r2SCAN meta-GGA run on Sr2Pd3ZnAl4 in P-4m2 finished: DOS near EF (about ±0.4 eV) = 0.517 states/eV per atom
r2SCAN meta-GGA run on L21 TiCu2Al, Cd(Al) defect, 1-in-8 replacement finished: DOS near EF (about ±0.4 eV) = 0.400 states/eV per atom
r2SCAN+rVV10 run on NiPtSe4 in P1 finished: DOS near EF (about ±0.4 eV) = 0.372 states/eV per atom
r2SCAN-L run on Zr2Rh3Si in R-3m, As substituting for Si, 1 in 4 finished: DOS near EF (about ±0.4 eV) = 0.741 states/eV per atom
DFT-LDA run on Hf2TaRh3Zn6 in Cmm2 finished: DOS near EF (about ±0.4 eV) = 0.538 states/eV per atom
r2SCAN meta-GGA run on CaMnFeSi2 in I-4m2, Ge(Si) defect, 10% Ge-doped finished: DOS near EF (about ±0.4 eV) = 0.477 states/eV per atom, spin polarization near the Fermi level = -13.42 %, total magnetization of the cell = 19.87 Bohr magnetons, largest single-site spin moment (m_max) = 2.795 Bohr magnetons
r2SCAN+SOC run on CaIn2Bi in P4/mmm, V(Ca)^× defect, 32 atoms/cell (remark: doubtful) finished: DOS near EF (about ±0.4 eV) = 0.448 states/eV per atom
rVV10 run on ZrTiSe4 in P2/m, Ga(Ti) defect, 1-in-4 replacement finished: DOS near EF (about ±0.4 eV) = 0.290 states/eV per atom